When a Ga atom (neighbours O at 1.80, 1.84, 1.88 and 1.89 Å; nearest metal Ga at 2.71 Å) in amorphous InGaZnO4 (defect-free, quenched sample 7) is calculated with HSE06 ΔSCF on r2SCAN geometries (remark: not checked against measurements; a learned potential made the glass), the Ga 2p core-level binding energy shift relative to the Ga average in the defect-free film is 0.67 eV.